First-principles data

Crystal & Case & Theory & Remark & Initial-state O 1s binding-energy shift (relative to its element's mean in the defect-free film) [eV] & Initial-state O 1s binding-energy shift (relative to the same atom without the defect) [eV] \\
\hline
a-InGaZnO$_{4}$ at a low density of 5.53 g/cm³ & O atom (bonded to 2 In, 1 Ga and 1 Zn; 3.38 Å from the defect) at interstitial H (charge -1; as a hydroxyl; nearest metals Zn at 2.4 Å, Zn at 2.5 Å, Zn at 2.6 Å, In at 3.3 Å and Ga at 3.4 Å) & r²SCAN & not checked against measurements; a learned potential made the glass; it may ionize in a larger cell; metals trap two of the electrons, and in HSE06 such forms are almost never as stable as charge +1; includes a lasting rearrangement of the glass; without the cell's charged background, about 0.2 eV higher per unit of positive charge; with the core hole its sign may differ & -0.12 & -0.58 \\